surface dissociation step CO(ad) → C(ad) + O(ad) on CoAl(110), Al/Co termination
functional: harmonic transition-state theory on optB88-vdW//rev-vdW-DF2
remark: the same calculation in rev-vdW-DF2 missed its lab check on barriers
log10 of the forward rate constant in s⁻¹ (200 °C): -8.1
log10 of the forward rate constant in s⁻¹ (300 °C): -4.6
log10 of the forward rate constant in s⁻¹ (400 °C): -2.2
log10 of the backward rate constant in s⁻¹ (300 °C, per site at unit coverages): -0.5
log10 of the reaction probability per collision from the gas (300 °C): -1.5

Hf3P2 (Pnma), r2SCAN structure, axes b < c < a
functional: PBEsol + Boltzmann transport with a constant mean free path
remark: the same calculation in r2SCAN missed its lab check
apparent carrier density from the size of the mean Hall coefficient at 295 K: 0.716 ×10²² cm⁻³
Hall mobility at 295 K per nm of mean free path: 3.20 cm²/(V s)